Simulation summary

compound  space group  functional  minimum optical phonon frequency ω_min at the Γ point (imaginary modes negative) [cm-1]
BaZn2Si  Pmmn  PET-OMat-S (machine-learned potential)  73.43